Simulation summary

1. Hf2TiCoV4Ge4 (Amm2): r²SCAN average bond length from Co to its 5 closest atoms 2.610 Å